Simulation summary

Zn2Cd3SeS3Te (space group Cm); GGA-PBEsol; formation energy -0.60 eV/atom
aluminum indium arsenide (Al3In2As5) (space group Imm2); r²SCAN+rVV10; formation energy -0.50 eV/atom
intermetallic TiMnPb (space group P63/mmc); MACE-MPA-0 (machine-learned potential); formation energy 0.13 eV/atom
double perovskite NbScBa2O6; r²SCAN+D3(BJ)-ATM; formation energy -3.47 eV/atom